First-principles data

1. aqueous oxidation of the Si-Si bond of SiF3-SiH2BH3⁻ (a cluster model of boron-doped silicon) by HO2⁻, explicit solvation by 3 extra waters, 1 molar etchant, oxidation in more than one elementary step: r2SCAN-D4/SMD//B3LYP-D4 (remark: this method missed its lab check; no saddle was found, so a constrained structure stands in for it; continuum solvation is poor at so high a charge) first transition-state free energy referenced to the reactants at infinite separation (silicon–oxygen bond formation, 25 °C) 25.5 kJ mol⁻¹
2. the aqueous cleavage of the Si-O bond of Si(OH)3-OSi(NH2)3 (a cluster model of silicon oxynitride) by water, 3 further explicit waters, in pure water, associative path: r2SCAN-D4/SMD//B3LYP-D4 (remark: this method missed its lab check; in ωB97M-V/SMD it lies below a neighboring minimum, so is no barrier from that side) first transition-state free energy referenced to the reactants at infinite separation (silicon–oxygen bond formation, 25 °C) 52.5 kJ mol⁻¹
3. the aqueous cleavage of the Si-O bond of SiF3-OSiH3 (a cluster model of SiO2) by OH⁻, no further explicit waters, etchant at 1 mol/L, associative path: LC-ωPBE-D3(BJ)/SMD//B3LYP-D4 (remark: this method missed its lab check; no saddle was found, so a constrained structure stands in for it; with so few waters the separated reactants lie too high, so the etchant seems too reactive) first transition-state free energy referenced to the reactants at infinite separation (silicon–oxygen bond formation, 25 °C) 22.5 kJ mol⁻¹
4. the aqueous cleavage of the Si-O bond of Si(OH)-O at a corner of the cube Si8O12, whose other corners bear H (a cluster model of SiO2) by water (helped by H3PO4), 3 further explicit waters, etchant at 1 mol/L, associative path: LC-ωPBE-D3(BJ)/SMD//B3LYP-D4 (remark: this method missed its lab check; in ωB97M-V/SMD it lies below a neighboring minimum, so is no barrier from that side) Gibbs energy change at 25 °C on going from the separated reactants to transition state 1 (Si-O formation accompanied by 2 H transfers) 77.5 kJ mol⁻¹
5. aqueous scission of the Si-Si bond in SiHF-Si by F⁻ together with NH4⁺ on the edge of a 10-atom silicon cage terminated with H, a cluster model of Si (100), 1 M pre-complexed etchant, +3 explicit H2O, associative route: ωB97M-V/SMD//B3LYP-D4 (remark: this method missed its lab check; no saddle was found, so a constrained structure stands in for it) first transition-state free energy referenced to the reactants at infinite separation (silicon–fluorine bond formation, 25 °C) 28.2 kJ mol⁻¹
6. hydrolytic cleavage of the germanium–oxygen bond of the GeO2 model compound Ge(OH)3-OGe(OH)3 by H2O in an aqueous medium, 1 additional explicit water molecule(s), neat water, associative pathway: ωB97M-V/SMD//B3LYP-D4 (remark: this method missed its lab check; in ωB97M-V/SMD it lies below a neighboring minimum, so is no barrier from that side) first transition-state free energy referenced to the reactants at infinite separation (germanium–oxygen bond formation, 25 °C) 28.9 kJ mol⁻¹
7. cleavage of the Ge–Si bond by aqueous F⁻ in the Ge(OH)F2-SiH3 cluster model of SiGe, associative attack at 1 molar etchant, with 3 more water molecules included explicitly: DLPNO-CCSD(T)/CBS//B3LYP-D4 plus ωB97M-V/SMD solvation (remark: this method missed its lab check; no saddle was found, so a constrained structure stands in for it) first transition-state free energy referenced to the reactants at infinite separation (germanium–fluorine bond formation, 25 °C) 25.9 kJ mol⁻¹
8. neutral hydrolysis in water of the Si–C linkage in SiF3–C2H5 (cluster model of a low-k film as made or after plasma exposure), associative mechanism, in pure water, 3 extra water molecules treated explicitly: LC-ωPBE-D3(BJ)/SMD//B3LYP-D4 (remark: this method missed its lab check; in ωB97M-V/SMD it lies below a neighboring minimum, so is no barrier from that side) first transition-state free energy referenced to the reactants at infinite separation (silicon–oxygen bond formation, 25 °C) 36.8 kJ mol⁻¹
9. aqueous-phase scission of the hafnium–oxygen bond in Hf(OH)3-OHf(OH)3 (a molecular model for HfO2) by H3PO4, no extra explicit waters, [etchant] = 1 mol/L, route where the incoming group first coordinates the metal: ωB97M-V/C-PCM//B3LYP-D4 (remark: this method missed its lab check; in ωB97M-V/SMD it lies below a neighboring minimum, so is no barrier from that side; includes the metal's uptake of water; the metal may hold too few waters; forms with a further bridge, which can be much lower, were left out) first transition-state free energy referenced to the reactants at infinite separation (hafnium–oxygen bond formation, 25 °C) -12.2 kJ mol⁻¹, Gibbs free energy change from the isolated reactants to the second transition state (hydrogen transfer) at 25 °C -23.9 kJ mol⁻¹, G(TS3, H transfer) − G(isolated reactants) at 25 °C -44.8 kJ mol⁻¹
10. aqueous cleavage of the Si-Si bond of SiF3-SiH2PH2 (a cluster model of phosphorus-doped silicon) by F⁻, associative attack at 1 molar etchant, with 3 more water molecules included explicitly: PBE0-D3(BJ)/SMD//B3LYP-D4 (remark: this method missed its lab check; no saddle was found, so a constrained structure stands in for it) first transition-state free energy referenced to the reactants at infinite separation (silicon–fluorine bond formation, 25 °C) 30.8 kJ mol⁻¹
11. hydrolytic cleavage of the germanium–oxygen bond of the GeO model compound Ge(OH)-OGeOH by H2O in an aqueous medium, associative mechanism, in pure water, 3 extra water molecules treated explicitly: ωB97M-V/SMD//B3LYP-D4 (remark: this method missed its lab check; no saddle was found, so a constrained structure stands in for it) first transition-state free energy referenced to the reactants at infinite separation (germanium–oxygen bond formation, 25 °C) 23.2 kJ mol⁻¹
12. the aqueous cleavage of the Si-Si bond of Si(OSiH3)2(SiH3)-SiH3 (a cluster model of silicon under its native oxide) by F⁻, 3 further explicit waters, etchant at 1 mol/L, associative path: r2SCAN-D4/SMD//B3LYP-D4 (remark: this method missed its lab check; no saddle was found, so a constrained structure stands in for it; in ωB97M-V/SMD it lies below a neighboring minimum, so is no barrier from that side) first transition-state free energy referenced to the reactants at infinite separation (silicon–fluorine bond formation, 25 °C) 21.3 kJ mol⁻¹
13. the aqueous cleavage of the Ge-Ge bond of GeH2(GeH3)-GeH3 (a cluster model of germanium) by OH⁻, 1 further explicit water, etchant at 1 mol/L, direct path with no adduct: PBE0-D3(BJ)/SMD//B3LYP-D4 (remark: this method missed its lab check; no saddle was found, so a constrained structure stands in for it; with so few waters the separated reactants lie too high, so the etchant seems too reactive) Gibbs energy at 25 °C of transition state 1 (Ge–O formation with Ge–Ge scission) with respect to the infinitely separated reactants 69.9 kJ mol⁻¹
14. Si(SiH3)3-H + F⁻ (aqueous Si-H cleavage, Si cluster model), without additional explicit water molecules, etchant 1 mol L⁻¹, associative route: ωB97M-V/C-PCM//B3LYP-D4 (remark: this method missed its lab check; the vibrations don't confirm a saddle; with so few waters the separated reactants lie too high, so the etchant seems too reactive) first transition-state free energy referenced to the reactants at infinite separation (silicon–fluorine bond formation, 25 °C) 6.3 kJ mol⁻¹
15. aqueous reaction of H3PO4 with SiF3–NHSiH3 (a molecular model of silicon nitride) to cleave the Si–N linkage, without additional explicit water molecules, etchant 1 mol L⁻¹, associative route: ωB97M-V/C-PCM//B3LYP-D4 (remark: this method missed its lab check; no saddle was found, so a constrained structure stands in for it) first transition-state free energy referenced to the reactants at infinite separation (silicon–oxygen bond formation, 25 °C) 32.1 kJ mol⁻¹
16. Zr-O bond scission by aqueous HF2⁻ in Zr(OH)3-OSi(OH)3 (a model cluster for Zr silicate), microsolvated by 3 extra waters, 1 mol/L etchant, metal binds the entering ligand first: ωB97M-V/SMD//B3LYP-D4 (remark: this method missed its lab check; includes the metal's uptake of water; the metal may hold too few waters; forms with a further bridge, which can be much lower, were left out) first transition-state free energy referenced to the reactants at infinite separation (zirconium–fluorine bond formation, 25 °C) -21.8 kJ mol⁻¹
17. oxidation of the Si–Si bond in the silicon cluster model SiH2(SiH3)-SiH3 by HO2⁻ in aqueous solution, no additional explicit water molecules, 1 M etchant, stepwise oxidation: LC-ωPBE-D3(BJ)/SMD//B3LYP-D4 (remark: this method missed its lab check; no saddle was found, so a constrained structure stands in for it; with so few waters the separated reactants lie too high, so the etchant seems too reactive) first transition-state free energy referenced to the reactants at infinite separation (silicon–oxygen bond formation, 25 °C) 33.9 kJ mol⁻¹
18. oxidation of the Si–Ge bond in the SiGe cluster model Si(OH)3-Ge(GeH3)3 by H2O2 in aqueous solution, explicit solvation by 3 extra waters, 1 molar etchant, oxidation in more than one elementary step: PBE0-D3(BJ)/SMD//B3LYP-D4 (remark: this method missed its lab check; in ωB97M-V/SMD it lies below a neighboring minimum, so is no barrier from that side) relative Gibbs energy of TS1 (Si-O bond forming and H transfer, 25 °C, separated reactants taken as zero) 65.2 kJ mol⁻¹
19. Si–Si bond cleavage in the silicon cluster model SiH2(OH)-SiH3 by HF2⁻ in the presence of NH4⁺ in aqueous solution, 1 M pre-complexed etchant, +3 explicit H2O, associative route: ωB97M-V/SMD//B3LYP-D4 (remark: this method missed its lab check; no saddle was found, so a constrained structure stands in for it) Gibbs energy change at 25 °C on going from the separated reactants to transition state 1 (Si-F formation accompanied by 2 H transfers) 72.7 kJ mol⁻¹
20. In-As bond breaking by acid hydrolysis (H3O⁺, aqueous) in the InCl2(H2O)-AsH2 cluster model of InAs, microsolvated by 3 additional H2O, c(etchant) = 1 mol/L, bond hydrolysis: r2SCAN-D4/SMD//B3LYP-D4 (remark: this method missed its lab check; includes the metal's uptake of water; the metal may hold too few waters) free energy of transition state TS1 above the separated reactants, transfer of 2 H, 25 °C 60.9 kJ mol⁻¹
21. breaking of the In-O bond in a cluster model of In2O3, In(OH)F(H2O)-OIn(OH)2(H2O), on reaction with HF2⁻ in the aqueous phase, microsolvated by 3 extra waters, 1 mol/L etchant, metal binds the entering ligand first: r2SCAN-D4/SMD//B3LYP-D4 (remark: this method missed its lab check; includes the metal's uptake of water; the metal may hold too few waters; forms with a further bridge, which can be much lower, were left out) first transition-state free energy referenced to the reactants at infinite separation (indium–fluorine bond formation, 25 °C) -59.1 kJ mol⁻¹, free-energy difference at 25 °C (first intermediate, with the bond intact and a non-water entering group attached to the metal, minus separated reactants) -100.9 kJ mol⁻¹, ΔG of TS2 vs. separated reactants (In–F formation, 25 °C) -58.8 kJ mol⁻¹, ΔG of the second intermediate vs. separated reactants (bond intact, new ligand other than H2O on the metal, 25 °C) -103.6 kJ mol⁻¹, ΔG(separated reactants → In-O cleavage TS3) at 25 °C -61.7 kJ mol⁻¹
22. aq. HO2⁻ oxidation of Ge(SiH3)F2-SiH3 (Ge-Si bond, cluster model for SiGe), explicit solvation by 3 extra waters, 1 molar etchant, oxidation in more than one elementary step: ωB97M-V/SMD//B3LYP-D4 (remark: this method missed its lab check; no saddle was found, so a constrained structure stands in for it) first transition-state free energy referenced to the reactants at infinite separation (germanium–oxygen bond formation, 25 °C) 11.5 kJ mol⁻¹, ΔG(separated reactants → Ge-Si cleavage TS3) at 25 °C -4.0 kJ mol⁻¹
23. rupture of the Si–O bond in the SiF2-O moiety of the SiF2O(SiH2O) ring (a cluster mimicking strained SiO2) by H3PO4 in aqueous medium, associative attack at 1 molar etchant, with 3 more water molecules included explicitly: ωB97M-V/SMD//B3LYP-D4 (remark: this method missed its lab check; no saddle was found, so a constrained structure stands in for it) first transition-state free energy referenced to the reactants at infinite separation (silicon–oxygen bond formation, 25 °C) 33.7 kJ mol⁻¹
24. the aqueous cleavage of the Si-N bond of SiF2-NH in the ring SiF2NH(SiH2NH) (a cluster model of silicon nitride) by HF2⁻, 3 further explicit waters, etchant at 1 mol/L, associative path: ωB97M-V/SMD//B3LYP-D4 (remark: this method missed its lab check; in ωB97M-V/SMD it lies below a neighboring minimum, so is no barrier from that side) first transition-state free energy referenced to the reactants at infinite separation (silicon–fluorine bond formation, 25 °C) 25.7 kJ mol⁻¹
25. aqueous oxidation of the Si-Si bond of SiF3-SiH2CH3 (a cluster model of carbon-doped silicon) by HO2⁻, explicit solvation by 3 extra waters, 1 molar etchant, oxidation in more than one elementary step: r2SCAN-D4/SMD//B3LYP-D4 (remark: this method missed its lab check; no saddle was found, so a constrained structure stands in for it) first transition-state free energy referenced to the reactants at infinite separation (silicon–oxygen bond formation, 25 °C) 19.1 kJ mol⁻¹
26. Si–O bond cleavage by aqueous F⁻ in the low-k organosilicate cluster model Si(OSiH3)(CH3)2-OSiH3, associative attack at 1 molar etchant, with 3 more water molecules included explicitly: LC-ωPBE-D3(BJ)/SMD//B3LYP-D4 (remark: this method missed its lab check; no saddle was found, so a constrained structure stands in for it; in ωB97M-V/SMD it lies below a neighboring minimum, so is no barrier from that side) first transition-state free energy referenced to the reactants at infinite separation (silicon–fluorine bond formation, 25 °C) 71.5 kJ mol⁻¹
27. H2PO4⁻-induced Si–N scission of Si(OSiH3)2(NH2)-NHSiH3 (SiON cluster model) in water, associative attack at 1 molar etchant, with 3 more water molecules included explicitly: ωB97M-V/C-PCM//B3LYP-D4 (remark: this method missed its lab check; no saddle was found, so a constrained structure stands in for it) first transition-state free energy referenced to the reactants at infinite separation (silicon–oxygen bond formation, 25 °C) 45.4 kJ mol⁻¹
28. H2O2-mediated Ge–O bond scission in the GeO2 model cluster Ge(OGeH3)2(OH)-OGeH3 in water without cleavage of the etchant's O–O bond, associative attack at 1 molar etchant, with 3 more water molecules included explicitly: r2SCAN-D4/SMD//B3LYP-D4 (remark: this method missed its lab check; in ωB97M-V/SMD it lies below a neighboring minimum, so is no barrier from that side) Gibbs energy change at 25 °C on going from the separated reactants to transition state 1 (Ge-O formation accompanied by 2 H transfers) 40.3 kJ mol⁻¹, Gibbs free energy change from the isolated reactants to the second transition state (hydrogen transfer) at 25 °C 41.3 kJ mol⁻¹
29. aqueous cleavage of the Ge-O bond of GeH2(GeH3)-OH (a cluster model of germanium) by water, associative mechanism, in pure water, 3 extra water molecules treated explicitly: ωB97M-V/SMD//B3LYP-D4 (remark: this method missed its lab check; in ωB97M-V/SMD it lies below a neighboring minimum, so is no barrier from that side) Gibbs energy change at 25 °C on going from the separated reactants to transition state 1 (Ge-O formation accompanied by 2 H transfers) 97.9 kJ mol⁻¹, relative Gibbs energy of TS2 at 25 °C (Ge-O cleavage and 2 H transfers, separated reactants set to zero) 98.9 kJ mol⁻¹
30. the aqueous cleavage of the Si-Si bond of SiH2-SiH2 in the ring SiH2(SiH2)5 (a cluster model of amorphous silicon) by HF, 3 further explicit waters, etchant at 1 mol/L, associative path: ωB97M-V/C-PCM//B3LYP-D4 (remark: this method missed its lab check; in ωB97M-V/SMD it lies below a neighboring minimum, so is no barrier from that side) Gibbs energy change at 25 °C on going from the separated reactants to transition state 1 (Si-F formation accompanied by 2 H transfers) 93.6 kJ mol⁻¹
31. the aqueous cleavage of the Ga-O bond of Ga(OH)2(H2O)-OGa(OH)2(H2O) (a cluster model of Ga2O3) by NH2OH (by its O), 3 further explicit waters, etchant at 1 mol/L, a path on which the metal first binds the new group: r2SCAN-D4/SMD//B3LYP-D4 (remark: this method missed its lab check; includes the metal's uptake of water; the metal may hold too few waters; forms with a further bridge, which can be much lower, were left out) relative Gibbs energy of TS1 (Ga-O bond forming and H transfer, 25 °C, separated reactants taken as zero) -7.8 kJ mol⁻¹, Gibbs free energy of the intermediate (bond intact, new non-water ligand on the metal) relative to the separated reactants at 25 °C -24.3 kJ mol⁻¹, Gibbs free energy change ΔG on going from the separated reactants to the second TS (Ga–O scission) at 25 °C 1.2 kJ mol⁻¹
32. oxidation of the Ge–Ge bond in the germanium cluster model GeH2(OH)–GeH3 by ClO⁻ in aqueous solution, explicit solvation by 3 extra waters, 1 molar etchant, oxidation in more than one elementary step: ωB97M-V/C-PCM//B3LYP-D4 (remark: this method missed its lab check; no saddle was found, so a constrained structure stands in for it; in ωB97M-V/SMD it lies below a neighboring minimum, so is no barrier from that side) first transition-state free energy referenced to the reactants at infinite separation (germanium–oxygen bond formation, 25 °C) 30.5 kJ mol⁻¹